DFT results

rhombohedral LaZnPN (R3m, rhombohedral) by r²SCAN → ρ(300 K) 78.1 μΩ-cm
Y2RuP (Amm2) by PBEsol → ρ(300 K) 67.5 μΩ-cm